TiZr30CrO15N33 in P1, triclinic was studied in r²SCAN, where its calculated band gap equals 1.01 eV.